{"formula": "AgMnF9", "sg": "P-3", "xc": "r2SCAN+rVV10", "calculated band gap [eV]": 0.3}
{"formula": "BiAgS2", "sg": "No. 152", "xc": "DD-RSH-CAM with spin-orbit coupling", "calculated band gap [eV]": 1.0, "measured": "BiAgS2 (cubic distorted rocksalt, Fm-3m): optical gap 0.9 eV (bulk)"}
{"formula": "L21 SnPd2Y", "xc": "r²SCAN", "calculated band gap [eV]": 0.0, "measured": "band gap 0 eV (D0_3 (BiF3 type), a metal, no gap)"}
{"formula": "K2MoO(O2)F4", "sg": "Cmc21", "xc": "r2SCAN+rVV10", "calculated band gap [eV]": 3.0}